{"compound": "amorphous InGaZnO4 (cooled at 3 K/ps)", "system": "O atom (bonded to 1 In, 2 Ga and 1 Zn; 3.28 Å from the defect) at interstitial H (charge -1; as H on metal; nearest metals Zn at 1.6 Å, Ga at 2.0 Å, Zn at 2.2 Å, Zn at 2.8 Å and Ga at 2.9 Å)", "method": "r2SCAN", "remark": "not checked against measurements; a learned potential made the glass; usually not the lowest form at this charge; without the cell's charged background, about 0.2 eV higher per unit of positive charge; with the core hole its sign may differ", "initial-state O 1s binding-energy shift (relative to its element's mean in the defect-free film) [eV]": 0.65, "initial-state O 1s binding-energy shift (relative to the same atom without the defect) [eV]": 0.20}